First-principles data

When a neutral tellurium-on-zinc antisite (site 6 of 6) in STeZn2 (P3m1, trigonal) (vs. pure elements, 36 atoms/cell) is calculated with WC (remark: doubtful: it includes the strain energy of another functional's geometry), the ΔEf is 3.16 eV.